DFT results

When BaSrCa2Sb2O in I4mm is calculated with DFT (PBEsol), the conduction-band effective mass is 0.14 m₀.
We ran HSE06+D3 on ScAlCl6 in C2, monoclinic and found that its lowest optical phonon frequency at Γ (imaginary shown as negative) is 91.64 1/cm.
When H-phase Ti2AlN is calculated with r²SCAN-L, the atomic volume is 13.0 Å^3/atom.
We ran r2SCAN meta-GGA on LaNi3Cu2 in P6/mmm (+2.4% biaxial strain in the (0001) plane) and found that its density of electronic states g(E) within roughly 0.2 eV on either side of the Fermi level is 0.559 states/eV per atom, its E_strain is 11.83 meV atom⁻¹ and its average in-plane stress (tensile positive) is 5.285 GPa.
When MnPbSeTe in Pmn21, orthorhombic is calculated with HSE12s (remark: not the ground state), the calculated energy band gap is 0.89 eV.
We ran AM05 on Ti4ZnInN2 in P-6m2, hexagonal (remark: doubtful: it includes the strain energy of another functional's geometry) and found that its heat of formation is -1.23 eV atom⁻¹.
When Cd7S2Te5 in R3m, rhombohedral is calculated with Stillinger-Weber (force field), the lowest optical phonon frequency at Γ (imaginary shown as negative) is 24.84 1/cm.
When Ti3Mn in Immm (at 1.5 GPa) is calculated with PET-OMAD-S (machine-learned potential) (remark: without LO-TO splitting), the top zone-centre optical mode is 292 1/cm.
When CsCdBiCl6 in P312, trigonal (on the lattice of TlCdBiCl6) is calculated with r2SCAN meta-GGA, the calculated direct band gap is 4.350 eV.
When CaBiSe3 in C2/m, monoclinic is calculated with DFT (PBEsol), the calculated energy band gap is 1.22 eV.
We ran r2SCAN meta-GGA on GaAlN2 in Pmn21 (-1.5% biaxial strain in the (001) plane) and found that its E_strain is 7.696 meV atom⁻¹ and its average in-plane stress (tensile positive) is -7.441 GPa.
We ran DFT-LDA on BaRhCoAs2 in F222, orthorhombic and found that its density of electronic states g(E) within roughly 0.4 eV on either side of the Fermi level is 0.768 states/eV per atom.
We ran HSE06+BSE on Sr2CN2F2 in P-3m1, trigonal and found that its binding energy of the first direct exciton is 1.333 eV and its index of refraction n at a wavelength of 589 nm accounting for electron-hole attraction is 1.677.
We ran r2SCAN meta-GGA on AgAlTe2 (silver aluminum telluride) in I-42d, tetragonal (+0.8% uniaxial strain along [110]) and found that its E_strain is 0.287 meV atom⁻¹ and its uniaxial stress (+ tensile, − compressive) is 0.374 GPa.
When Cu2CdSiS4 in I-42m is calculated with MACE-MPA-0+D3(BJ) (machine-learned potential), the heat of formation is -0.58 eV atom⁻¹.
We ran r2SCAN meta-GGA on In4BiSb3 in P-43m, cubic and found that its lowest optical phonon frequency at Γ (imaginary shown as negative) is 33.71 1/cm.
We ran DFT (PBEsol) on InAl2NP2 in P3m1, trigonal (at 8 GPa) (remark: doubtful: the gap is so narrow that the bands may be crossed or inverted) and found that its calculated direct band gap is 0.127 eV.
We ran r2SCAN meta-GGA on AgZnVSO3 in P1, triclinic and found that its hole conductivity effective mass (directional harmonic mean) is 1.537 m₀, its Voigt–Reuss–Hill shear modulus is 11.81 GPa, its Young's modulus (Voigt–Reuss–Hill average) is 32.46 GPa, its highest Gamma-point phonon wavenumber of the calculated cell is 869.6 1/cm, its mixing enthalpy with respect to I-4 AgZnVO4 and I-4 AgZnVS4 is -28.88 meV atom⁻¹ and its ν_VRH is 0.374.
We ran HSE06+D3(BJ) on AlBiSe in P21/m, monoclinic (+1.2% uniaxial strain along [010]) and found that its calculated energy band gap is 0.94 eV.
We ran rVV10 on SnSe (tin selenide) in P3m1, trigonal (remark: doubtful: it relaxed to a cell whose proportions differ from the given one's by over 8%) and found that its lowest optical phonon frequency at Γ (imaginary shown as negative) is 128.5 1/cm.
We ran r2SCAN meta-GGA on LuMo5 in P4/mmm, tetragonal and found that its atomic volume is 17.0 Å^3/atom.
We ran DFT (PBEsol) on MgZnSe2 in Pmn21, orthorhombic and found that its mean clamped-ion dielectric constant is 5.805 and its directionally averaged long-wavelength refractive index is 2.409.
When Sn3O4 (tritin tetroxide) in P21/c, monoclinic is calculated with r²SCAN+rVV10, the atomic volume is 16.1 Å^3/atom.
When SrNi2As2 in I4/mmm, tetragonal (+1.5% biaxial strain in the (100) plane) is calculated with optB88-vdW, the lowest optical phonon frequency at Γ (imaginary shown as negative) is -79.11 1/cm.